Compound; Space group; System; Theory; Remark; Result
Hf4NiSi; I422; Au substituting for Ni, 1 in 4; r²SCAN; doubtful: the average over energy may be far from the value at the Fermi level itself, and can even change the other way; mean density of states in a window of roughly ±0.4 eV centred on E_F 0.990 states/eV per atom
monoclinic MgAgF4; P21/c; neutral Ag vacancy (V_Ag), 24-atom cell; rev-vdW-DF2; -; mean density of states in a window of roughly ±0.4 eV centred on E_F 0.331 states/eV per atom
tetragonal TiNbSi2As2; P4mm; -; PBEsol+SOC; -; mean density of states in a window of roughly ±0.4 eV centred on E_F 0.313 states/eV per atom
trigonal HfZrAsP; P-3m1; neutral Zr vacancy (V_Zr), 32-atom cell; HSE; -; mean density of states in a window of roughly ±0.4 eV centred on E_F 0.307 states/eV per atom
monoclinic Cr8C5P3; C2; -; mBEEF; -; mean density of states in a window of roughly ±0.4 eV centred on E_F 0.528 states/eV per atom
Hf3Ge2; P4/mbm; -; MS0; -; mean density of states in a window of roughly ±0.4 eV centred on E_F 0.639 states/eV per atom
trigonal Ti6AuAs2; P31m; -; r²SCAN+SOC; -; mean density of states in a window of roughly ±0.4 eV centred on E_F 0.708 states/eV per atom
monoclinic Sn2Ge3; C2; Sb atom occupying a Sn lattice site (Sb_Sn) (next to 2 Ge and 2 Sn), 1 in 12; r²SCAN; -; mean density of states in a window of roughly ±0.4 eV centred on E_F 0.177 states/eV per atom
cubic ScCu5; F-43m; -; GGA-PBEsol; -; "mean density of states in a window of roughly ±0.4 eV centred on E_F 0.535 states/eV per atom; Hill shear modulus 50.07 GPa; E_Hill 134.2 GPa; elastic tensor component C11 200.0 GPa; elastic tensor component C12 109.6 GPa; elastic tensor component C44 53.61 GPa"
cubic ScNbRuRh; F-43m; neutral antisite Ru on the Sc sublattice (Ru_Sc), 32-atom cell; r²SCAN+SOC; -; mean density of states in a window of roughly ±0.4 eV centred on E_F 0.707 states/eV per atom
monoclinic In4N3As; Cm; Ge atom occupying an In lattice site (Ge_In) (next to 4 N), 1 in 16; HSE; -; mean density of states in a window of roughly ±0.4 eV centred on E_F 0.057 states/eV per atom
tetragonal Sc5CSe4; I4/m; Br atom occupying a Se lattice site (Br_Se), 1 in 12; GAM; -; mean density of states in a window of roughly ±0.4 eV centred on E_F 0.509 states/eV per atom